Computed values

With r2SCAN+rVV10, we obtain for Na5PS4Cl2 (Amm2) an average volume per atom of 23.4 Å^3/atom.
With HSE06 hybrid DFT, we obtain for H<sub>3</sub>AsO<sub>3</sub> (R-3, #148) a theoretical electronic band gap of 5.42 eV.
Calculations on InTlCs<sub>2</sub>F<sub>6</sub> (Fm-3m, #225) with HSE06 hybrid DFT yield a theoretical minimum direct energy gap of 5.84 eV.
With DFT (PBEsol), we obtain for BiPbRh<sub>4</sub>Sc<sub>2</sub> (P4/mmm, #123) a theoretical density of 11.30 g/cm3 and a N(E<sub>F</sub>) of 0.40 per eV per atom.
Calculations on LaCsO<sub>2</sub> (P6<sub>3</sub>/mmc, #194) with HSE06 hybrid DFT yield a high-frequency relative permittivity of 3.65, a wavenumber of the softest optical phonon of 32 cm^-1 and a highest vibrational frequency of 453 cm^-1.
Calculations on Mg7TaO5N3 (P4mm) with r2SCAN+rVV10 yield an average volume per atom of 9.7 Å^3/atom.
Calculations on HgAgTeBr (Pbam, #55) with r2SCAN+rVV10 yield a ΔH<sub>f</sub> of -0.31 eV per atom.
With r2SCAN+U, we obtain for rhombohedral Li<sub>3</sub>V<sub>2</sub>P<sub>3</sub>O<sub>12</sub> a ΔH<sub>f</sub> of -2.60 eV per atom.